DFT results

[PW91] Ta3Cu [Pm-3m, cubic]: density of electronic states g(E) within roughly 0.2 eV on either side of the Fermi level = 1.151 states/eV per atom, Fermi-surface average of vF = 3.681 10⁵ m/s
[DFT-LDA] BeMnSbCl [Cm, monoclinic]: density of electronic states g(E) within roughly 0.2 eV on either side of the Fermi level = 0.160 states/eV per atom, largest on-site spin moment = 4.190 μ_B
[DFT (PBEsol)] full-Heusler Ni2MnSb: density of electronic states g(E) within roughly 0.2 eV on either side of the Fermi level = 0.544 states/eV per atom, Fermi-surface average of vF = 4.596 10⁵ m/s, DOS spin polarization near EF = -9.85 %, largest on-site spin moment = 3.479 μ_B
[r²SCAN+rVV10] RuSe2 [P63/mmc, hexagonal]: density of electronic states g(E) within roughly 0.2 eV on either side of the Fermi level = 0.854 states/eV per atom, energy difference ΔE vs. the pyrite-type (Pa-3) polymorph = 369.8 meV atom⁻¹
[DFT (PBEsol)] rock-salt ZrN [Fm-3m, cubic], +3% (001) biaxial strain, out-of-plane dimension fixed: density of electronic states g(E) within roughly 0.2 eV on either side of the Fermi level = 0.348 states/eV per atom, Fermi-surface average of vF = 9.689 10⁵ m/s, strain-induced change in total energy = 41.04 meV atom⁻¹, average in-plane normal stress (+ tensile, − compressive) = 17.21 GPa
[DFT (PBE)] Hf3TiN4 [Pmm2], -0.75% uniaxial strain along [001] (remark: doubtful): density of electronic states g(E) within roughly 0.2 eV on either side of the Fermi level = 0.294 states/eV per atom
[r2SCAN meta-GGA] ZrTiN2 [R-3m]: density of electronic states g(E) within roughly 0.2 eV on either side of the Fermi level = 0.381 states/eV per atom
[DFT-LDA] TiTaRu2 [Fm-3m], at 12 GPa (remark: doubtful): density of electronic states g(E) within roughly 0.2 eV on either side of the Fermi level = 0.742 states/eV per atom
[WC] L12 PdAu3, uniaxial strain ∥ [001]: +3%, transverse dimensions constant (remark: doubtful): density of electronic states g(E) within roughly 0.2 eV on either side of the Fermi level = 0.326 states/eV per atom
[r2SCAN meta-GGA] HfPt2SeTe5 [P3m1, trigonal]: density of electronic states g(E) within roughly 0.2 eV on either side of the Fermi level = 0.238 states/eV per atom
[WC] α-Ti: density of electronic states g(E) within roughly 0.2 eV on either side of the Fermi level = 1.063 states/eV per atom, Fermi-surface average of vF = 2.763 10⁵ m/s
[LAK] TiCrRu2N4 [P3m1, trigonal], at 2.5 GPa: density of electronic states g(E) within roughly 0.2 eV on either side of the Fermi level = 0.546 states/eV per atom
[DFT (PBE)] TaNi3Cu3Ga [Pmmm, orthorhombic], uniaxial strain ∥ [100]: -2.4%, transverse dimensions constant: density of electronic states g(E) within roughly 0.2 eV on either side of the Fermi level = 1.020 states/eV per atom, strain-induced change in total energy = 5.205 meV atom⁻¹, uniaxial stress σ (positive in tension) = -5.504 GPa
[LAK] BaCoAgIn2 [I4mm, tetragonal]: density of electronic states g(E) within roughly 0.2 eV on either side of the Fermi level = 0.565 states/eV per atom, DOS spin polarization near EF = -2.77 %
[DFT-LDA] ordered Hf0.8Zr0.2N [I4/mmm, tetragonal], +1% isotropic strain within the (001) plane: density of electronic states g(E) within roughly 0.2 eV on either side of the Fermi level = 0.306 states/eV per atom, strain-induced change in total energy = 4.523 meV atom⁻¹, average in-plane normal stress (+ tensile, − compressive) = 6.795 GPa
[DFT (PBEsol)] BiRuFe2O6 [R3, rhombohedral]: density of electronic states g(E) within roughly 0.2 eV on either side of the Fermi level = 0.532 states/eV per atom, DOS spin polarization near EF = -90.90 %, largest on-site spin moment = 3.445 μ_B
[DFT (PBE)] Ru4Ir [P-3m1, trigonal], -1% uniaxial deformation along [0001]: density of electronic states g(E) within roughly 0.2 eV on either side of the Fermi level = 0.827 states/eV per atom, strain-induced change in total energy = 2.634 meV atom⁻¹, uniaxial stress σ (positive in tension) = -5.940 GPa
[DFT-LDA] HfVNb2N4 [P2/m, monoclinic], in the unit cell of HfTaNb2N4: density of electronic states g(E) within roughly 0.2 eV on either side of the Fermi level = 0.576 states/eV per atom, DOS spin polarization near EF = 8.98 %, largest on-site spin moment = 0.378 μ_B
[revPBE] TiNbAl6 [C2/m, monoclinic]: density of electronic states g(E) within roughly 0.2 eV on either side of the Fermi level = 0.327 states/eV per atom
[rVV10] Pt3SSe5 [P3m1, trigonal]: density of electronic states g(E) within roughly 0.2 eV on either side of the Fermi level = 0.215 states/eV per atom
[DFT (PBE)] Sn2Si2Ge3C [Cm, monoclinic], +3% isotropic strain within the (100) plane: density of electronic states g(E) within roughly 0.2 eV on either side of the Fermi level = 0.193 states/eV per atom, strain-induced change in total energy = 16.95 meV atom⁻¹, average in-plane normal stress (+ tensile, − compressive) = 3.888 GPa
[DFT (PBEsol)] RuNi3CuAl5 [P4mm, tetragonal], sheared by +3.6% between the [100] and [001] axes: density of electronic states g(E) within roughly 0.2 eV on either side of the Fermi level = 0.328 states/eV per atom, strain-induced change in total energy = 5.430 meV atom⁻¹, τ = 4.027 GPa
[DFT (PBE)] hexagonal close-packed Ru: density of electronic states g(E) within roughly 0.2 eV on either side of the Fermi level = 0.812 states/eV per atom, Fermi-surface average of vF = 6.711 10⁵ m/s
[DFT (PBE)] ordered W0.5Mo0.5C [Pmm2, orthorhombic], -1.6% uniaxial deformation along [010]: density of electronic states g(E) within roughly 0.2 eV on either side of the Fermi level = 0.183 states/eV per atom, Fermi-surface average of vF = 5.189 10⁵ m/s